Calculated properties

compound	symmetry	method	result
Ra2FeCu3As4	No. 132	r²SCAN	formation enthalpy -0.6 eV/atom
Ni3PtN	No. 221	r²SCAN	volume 11 A^3/atom